1. Co₃Ir [Pm-3m]: r²SCAN interband ε2 (3 eV) 18, interband ε2 (5 eV) 5.6
2. Ca2ScMgO [P4/mmm]: r²SCAN states at the Fermi level per eV per atom of its element (Ca 3d) 0.54, states at the Fermi level per eV per atom of its element (Sc 3d) 0.55, states at the Fermi level per eV per atom of its element (O 2p) 0.010
3. Ca₂LaNi₄Ga₂ [C2/m]: r²SCAN absorption of a small sphere in water (400 to 700 nm) 21 μm²/μm³, absorption of a small sphere in water (700 to 1350 nm) 6.2 μm²/μm³
4. Pt2AgZn [R-3m]: r²SCAN states at Fermi level with spin-orbit coupling 0.46 per eV per atom
5. AcFeTeO₆ [P-31c]: r2SCAN+U nearest neighbours (Te–O) 1.93 Å, nearest neighbours (Fe–O) 2.03 Å, nearest neighbours (Ac–O) 2.54 Å
6. Fr₂Pd₃Te₄ [Fmmm]: r2SCAN+rVV10 field gradient Vzz (Fr) 14.0 ×10²¹ V/m², field gradient's asymmetry (Fr) 0.81, field gradient Vzz (Te) 1.07 ×10²¹ V/m², field gradient's asymmetry (Te) 0.63
7. Ti₅Ge₂Si₂ [Cmce]: r²SCAN mean Bader basin volume (Ti) 10.9 Å³, mean Bader basin volume (Ge) 23.7 Å³, mean Bader basin volume (Si) 20.4 Å³
8. Y4FeGa6Ge6 [Im-3m]: r²SCAN elastic constant (C11) 122 GPa, elastic constant (C12) 61.0 GPa, elastic constant (C44) 43.7 GPa